Computed values

## a free-standing (111) film of 10 cation layers cut from polar orthorhombic (Pca21) ZrO2, polar axis c, with 1 × (F⁻ added on the positive face and O replaced by F on the negative face) per 46 Å² cell
r2SCAN+rVV10 results
remark: not checked against measurements
mean M–(μ_2-F) bond distance on the face with negative bound charge: 2.19 Å
mean atoms-in-molecules (AIM) charge per F atom bonded to 2 cations at the negative (P−) polar face: -0.79 e
mean M–(μ_2-O) bond distance on the face with negative bound charge: 2.00 Å
mean atoms-in-molecules (AIM) charge per O atom bonded to 2 cations at the negative (P−) polar face: -1.27 e
mean M–(μ_3-O) bond distance on the face with negative bound charge: 2.16 Å
mean atoms-in-molecules (AIM) charge per O atom bonded to 3 cations at the negative (P−) polar face: -1.33 e

## isolated slab with 8 metal-atom layers built from bulk ferroelectric Pca21 HfO2 in the (010) orientation, polar axis c, with 2 × (O replaced by 2 F) on each face per 26 Å² cell
r2SCAN+rVV10 results
remark: not checked against measurements
average bond length d_avg of surface F coordinated to 2 metal atoms: 2.12 Å
average Bader charge of surface F_2c: -0.74 e
average bond length d_avg of surface O coordinated to 4 metal atoms: 2.19 Å
average Bader charge of surface O_4c: -1.33 e

## isolated slab with 5 metal-atom layers built from bulk ferroelectric Pca21 Hf0.5Zr0.5O2 in the (111) orientation, polar axis c, Hf and Zr in alternate planes, 1×2 cell, with 3 × (F⁻ added on the positive face and O replaced by F on the negative face) per 91 Å² cell
r2SCAN+rVV10 results
remark: not checked against measurements
mean M–(μ_2-F) bond distance on the face with negative bound charge: 2.17 Å
mean atoms-in-molecules (AIM) charge per F atom bonded to 2 cations at the negative (P−) polar face: -0.78 e
mean M–(μ_2-O) bond distance on the face with negative bound charge: 2.00 Å
mean atoms-in-molecules (AIM) charge per O atom bonded to 2 cations at the negative (P−) polar face: -1.27 e
mean M–(μ_3-O) bond distance on the face with negative bound charge: 2.15 Å
mean atoms-in-molecules (AIM) charge per O atom bonded to 3 cations at the negative (P−) polar face: -1.33 e